DFT results

AMSET in r2SCAN with spin-orbit coupling gives SrMgCdP₂ (P2₁/c, no. 14) (temperature: 300, carriers: holes, doping: 19) a μ_h (AMSET, 300 K) of 54 cm²/Vs, a Seebeck coefficient calculated with AMSET at 300 K and a hole concentration of 10¹⁹ cm⁻³ of 271 μV K⁻¹ and a maximum p-type power factor at 300 K from AMSET of 25.0 μW/(cm K²).

r²SCAN predicts that Nb₅Ge₄ (Pnma, no. 62) has an incompressibility of 178 GPa.

r2SCAN+rVV10 gives Tl2Ge3S4 (P-3m1) a shear modulus G of 24 GPa and an elastic modulus of 60 GPa.

HSE06 predicts that GeTeS (P2₁/c, no. 14) has a calculated E_g of 1.87 eV.

r²SCAN predicts that Mg₂CdZnS₄ (I4̄2m, no. 121) has a formation energy per atom of -1.27 eV atom⁻¹.

r2SCAN+rVV10 gives KCuSnSe3 (C2/c) a D_calc of 4.62 g/cm³, a formation energy ΔE_cp relative to the most competing phases of -3 meV/atom and a cohesion energy of 3.46 eV atom⁻¹.

r²SCAN predicts that the YHfN₂ (1 1 0) surface (P4/mmm, no. 123) has an E_surf of 1.32 J/m2.

r²SCAN gives Pd₉Zn₉Si₂ (I4mm, no. 107) an incompressibility of 148 GPa.

r2SCAN+rVV10 predicts that DySCl (Pmmn, no. 59) has a shear modulus G of 18 GPa and an elastic modulus of 46 GPa.

r2SCAN+rVV10 predicts that OsGe2 (Cmce) has a magnetic moment of 0.00 μB/atom.

r²SCAN gives nitrogen in an interstitial position (Nᵢ) in Y₃Si₂ (P4/mbm, no. 127) a binding energy of a single interstitial N atom of 3.13 eV, a relaxation volume of one N interstitial of 2.2 Å³ and a difference in total cell magnetic moment (with minus without one interstitial N atom) of -0.97 μ_B.

r²SCAN gives Sc2VRe3 (R-3m) an incompressibility of 209 GPa.

HSE06 predicts that KVN₂ (C2/c, no. 15) has a calculated E_g of 2.05 eV.

r²SCAN gives CoCu₆Sn₆Sb₂ (P3̄m1, no. 164) a volume per atom of 19.2 A^3/atom.

r²SCAN gives Be₃WN₄ (P6₃mc, no. 186) a shear modulus G of 117 GPa and an elastic modulus of 293 GPa.

r²SCAN gives the (114) surface of Ta3W (Immm) an E_surf of 3.14 J/m2.